How well do first-principles methods describe Na2Al2Si3O10·2H2O (Fdd2)?

Shear modulus
- calculated, r2SCAN: 33.5 GPa
- lab: 27.4 GPa (natrolite, single crystal, 298 K, isotropic average)
- lab: 28 GPa (natrolite, isotropic polycrystalline average)

Bulk modulus
- calculated, r2SCAN: 53.7 GPa
- lab: 46.6 GPa (natrolite, isotropic polycrystalline average)
- lab: 48.9 GPa (natrolite, single crystal, 298 K, adiabatic)

Transverse speed of sound
- calculated, r2SCAN: 3.85 km/s
- lab: 3.53 km/s (natrolite)

Static dielectric constant
- calculated, r2SCAN: 4.7
- lab: 5.5 (natrolite)

Longitudinal speed of sound
- calculated, r2SCAN: 6.6 km/s
- lab: 6.11 km/s (natrolite)

Formation energy
- calculated, r2SCAN: -2.496 eV/atom
- lab: -5728 kJ/mol for Na2Al2Si3O10(H2O)2, or -2.581 eV/atom (formation enthalpy, natrolite, 298 K)
- lab: -5732.7 kJ/mol for Na2Al2Si3O10(H2O)2, or -2.5833 eV/atom (formation enthalpy, natrolite, 298 K)
- lab: -5718.6 kJ/mol for Na2Al2Si3O10(H2O)2, or -2.5769 eV/atom (formation enthalpy, natrolite, 298.15 K)